Hf₀.₅Zr₀.₅O₂ (polar orthorhombic Pca2₁) doped with Sr on 3.12% of the cation sublattice and charge-balanced by vacancies on 1.56% of O sites (clamped to the polar phase's (001) plane at -3% biaxial strain, in its own lowest orientation, one quasi-random Zr16Hf15SrO63 cell) was studied in DFT (r2SCAN) (remark: not checked against measurements), where its pseudocubic lattice parameter, shortest axis equals 4.905 angstrom, its length of the middle pseudocubic axis equals 5.119 angstrom and its max(apc, bpc, cpc) equals 5.335 angstrom.
the reaction hfac* → CHC(CF3)O* + CF3CO* on Ir(100) (hfac: hexafluoroacetylacetonate) was studied in harmonic transition-state theory on rev-vdW-DF2 (remark: this method missed its lab check on barriers), where its 200 °C forward rate constant, log10(k/s⁻¹) equals 7.2, its 300 °C forward rate constant, log10(k/s⁻¹) equals 8.2, its 400 °C forward rate constant, log10(k/s⁻¹) equals 9.0 and its log10 of the reverse rate constant in s⁻¹ at 300 °C, per site at unit coverages equals 1.9.
the complexation reaction [Cu(C₂H₃O₂)₂(H₂O)₃] + C₂H₃O₂⁻ → [Cu(C₂H₃O₂)₃(H₂O)₂]⁻ + H₂O in water (ligand, in any protonation state: acetate) was studied in LC-ωPBE-D3(BJ)/SMD//B3LYP-D4 with no outer waters (remark: the same calculation in ωB97M-V/SMD missed its lab check; the method's mean absolute error on like measurements is 10.4 log units), where its log stability constant (log₁₀ K) at 25 °C equals 3.8.
diffusion of the Cu vacancy along the coincidence interface of Al-terminated θ-CuAl2(001) with Ta-terminated WC-type TaN(0001) (matched at 3:15 surface cells, rotated by 15°, TaN strained by 0.1% and -3.7%) was studied in DFT (PBEsol) (remark: the same calculation in r2SCAN missed its lab check; an idealized interface), where its defect segregation energy with respect to bulk CuAl₂ (negative = bound) equals -0.61 eV.
Within hybrid DFT (HSE06), interstitial Cl in ZrSiO4 (I41/amd) (remark: a lower state may be missing; the host's gap may be too narrow; this method missed its lab check) is found to have a (+4/+3) charge transition level above the VBM of 0.47 eV, a (+4/+3) charge transition level below the CBM of 5.98 eV, a (+3/+1) charge transition level above the VBM of 1.67 eV, a (+3/+1) charge transition level below the CBM of 4.79 eV, a (+1/-1) charge transition level above the VBM of 2.60 eV and a (+1/-1) charge transition level below the CBM of 3.86 eV.
Within hybrid DFT (HSE06), Zn_Al defect near the interface between amorphous Al₂O₃ and the amorphous In₃GaZn₂O₈ beneath it (0.3 Å into the amorphous In3GaZn2O8 from interface 1, at a site bonded to 5 O) (remark: one site in one model; a metastable level; involves a charge at which the stack's own anions bond to each other; not converged with the cell's size; this method missed its lab check) is found to have a defect level (+1/0) above EV of a-In₃GaZn₂O₈ of 1.10 eV, a depth of the (+1/0) defect level below the conduction band edge of amorphous In₃GaZn₂O₈ of 1.16 eV, a defect level (+1/0) above EV of a-Al₂O₃ of 0.93 eV and a depth of the (+1/0) defect level below the conduction band edge of amorphous Al₂O₃ of 4.51 eV.
Within r2SCAN+rVV10, the ligand transfer Cl* + Al(CH3)3 → CH3* + AlCl(CH3)2, which hands CH3 to a top Hf atom (originally bonded to 4 O and 3 Cl) on surface-chlorinated monoclinic HfO₂(1̄11) (Cl coverage: 9.2 atoms/nm²) (1.31 nm² cell) (remark: a far lower form of the product probably exists; includes the strain of a crowded layer) is found to have a zero-point vibrational energy correction to the overall reaction energy, separated reactants to separated products of 0.04 eV.
Within PBE0-D3(BJ)/SMD//B3LYP-D4 with 12 explicit outer waters, the conversion of [Pt(OH)₄(H₂O)₂] to [Pt(C₂H₃N₃)(OH)₄(H₂O)] in water with uptake of C₂H₃N₃ and release of H₂O (ligand, in any protonation state: 1,2,4-triazole) (remark: not checked against measurements, and ωB97M-V/SMD's mean absolute error on binding constants is 2.5 log units) is found to have a base-10 logarithm of the equilibrium constant at 25 °C of 8.2.